First-principles data

Within r2SCAN+D4, LaCO3F (P-62m) (+3.6% shear strain between [0001] and [11-20]) is found to have a theoretical electronic band gap of 4.89 eV.

Within DFT (r2SCAN), monoclinic cobalt diarsenide (remark: without LO-TO splitting) is found to have a highest phonon wavenumber at q = 0 (without LO–TO splitting) of 323 cm^-1.

Within DFT-LDA, ordered AlAs0.5Sb0.5 (Pmm2) is found to have a ΔE_f of -0.32 eV per atom.

Within hybrid DFT (HSE06), Ti5MoCo4 intermetallic (P4/mmm) (under biaxial strain of -1.5% in the (110) plane) is found to have an average DOS within approximately ±0.2 eV of the Fermi level of 0.655 states/eV per atom, an E_strain of 5.753 meV atom⁻¹ and an avg. in-plane stress (+ = tension) of -4.908 GPa.